First-principles data

Calculations on MgAg5Ga3 (R-3c) with DFT-PBE yield a shear modulus of 14 GPa and a Young modulus of 40 GPa. With r2SCAN+rVV10, we obtain for Na2AgCu3O6 (C2/m) a shear modulus of 31 GPa and a Young modulus of 81 GPa. Calculations on CuAl2-type Ta2Ni with DFT-r2SCAN yield a shear modulus of 98.2 GPa and a Young modulus of 258 GPa. Calculations on YTiSi (P4/nmm) with DFT-r2SCAN yield a shear modulus of 61 GPa and a Young modulus of 149 GPa. With DFT-r2SCAN, we obtain for MgPdPtCu (F-43m) a shear modulus of 53 GPa and a Young modulus of 144 GPa. Calculations on Ni6SiAs2 (P-62m) with DFT-PBE yield a shear modulus of 43 GPa and a Young modulus of 119 GPa. Calculations on DyRuB2 (Pnma) with DFT-PBE yield a shear modulus of 109.4 GPa and a Young modulus of 274 GPa. Calculations on YCu2 (Imma) with DFT-PBE yield a shear modulus of 21.5 GPa and a Young modulus of 59 GPa. Calculations on LaSb2 (Cmce) with DFT-r2SCAN yield a shear modulus of 27 GPa and a Young modulus of 69 GPa. Calculations on Heusler YCu2In with DFT-PBE yield a shear modulus of 37 GPa and a Young modulus of 97 GPa. Calculations on HfCuSn (P63mc) with DFT-r2SCAN yield a shear modulus of 66 GPa and a Young modulus of 166 GPa. Calculations on SmZn4 (I4/mmm) with DFT-PBE yield a shear modulus of 25.7 GPa and a Young modulus of 69 GPa. Calculations on Eu2RhSi3 (Pmm2) with DFT-r2SCAN yield a shear modulus of 44 GPa and a Young modulus of 111 GPa. With r2SCAN+U, we obtain for CaMnO3 (Imma) a shear modulus of 75 GPa and a Young modulus of 199 GPa. With DFT-r2SCAN, we obtain for YbReB4 (Cmmm) a shear modulus of 198 GPa and a Young modulus of 460 GPa. With DFT-r2SCAN, we obtain for GdScAu2 (Fm-3m) a shear modulus of 15 GPa and a Young modulus of 42 GPa. With DFT-r2SCAN, we obtain for LiLuS2 (C2) a shear modulus of 43 GPa and a Young modulus of 103 GPa. Calculations on LiCu3BrCl3 (R3m) with r2SCAN+rVV10 yield a shear modulus of 9 GPa and a Young modulus of 25 GPa. Calculations on L21 TmPd2In with DFT-PBE yield a shear modulus of 36 GPa and a Young modulus of 97 GPa. With DFT-r2SCAN, we obtain for MgRhSi (Pnma) a shear modulus of 57 GPa and a Young modulus of 151 GPa. With DFT-r2SCAN, we obtain for Rh2AlPb (P63/mmc) a shear modulus of 50 GPa and a Young modulus of 135 GPa. With DFT-r2SCAN, we obtain for EuRhPd (Imma) a shear modulus of 46 GPa and a Young modulus of 123 GPa. Calculations on MnFeCoB (F-43m) with DFT-r2SCAN yield a shear modulus of 95 GPa and a Young modulus of 251 GPa. Calculations on SmRu2Si2 (I4/mmm) with DFT-r2SCAN yield a shear modulus of 88 GPa and a Young modulus of 221 GPa. Calculations on Ba2CoWO6 (Fm-3m) with r2SCAN+U yield a shear modulus of 68 GPa and a Young modulus of 175 GPa. With DFT-r2SCAN, we obtain for Sc2C (R-3m) a shear modulus of 50 GPa and a Young modulus of 126 GPa. With r2SCAN+rVV10, we obtain for RbLi2I3 (P-4m2) a shear modulus of 7 GPa and a Young modulus of 19 GPa. With DFT-r2SCAN, we obtain for EuIr4B4 (P42/n) a shear modulus of 80 GPa and a Young modulus of 215 GPa. With DFT-r2SCAN, we obtain for Cs2ZrSe3 (Cmcm) a shear modulus of 9 GPa and a Young modulus of 24 GPa. With DFT-PBE, we obtain for TaRuSi (Ima2) a shear modulus of 90.2 GPa and a Young modulus of 241 GPa. With DFT-r2SCAN, we obtain for Ti2Nb4Al4C9 (R-3m) a shear modulus of 164 GPa and a Young modulus of 400 GPa. Calculations on K2AgAuO4 (Amm2) with DFT-r2SCAN yield a shear modulus of 17 GPa and a Young modulus of 43 GPa.